Simulation summary

monoclinic ordered Ge1.5Si1.5N4 (No. 6) was studied in SevenNet-l3i5 (machine-learned potential), where its volume equals 11.6 Å³ per atom.
HfSe2 (P63/mmc) was studied in PBE+D3(BJ), where its volume equals 24.1 Å³ per atom.